First-principles data

SevenNet-l3i5 (machine-learned potential) gives triclinic ordered HfSTe0.25Se0.75 (No. 1) (remark: doubtful: it includes the strain energy of another functional's geometry) a mixing enthalpy with respect to C2/m HfSSe and C2/m HfSTe of 2.068 meV/atom.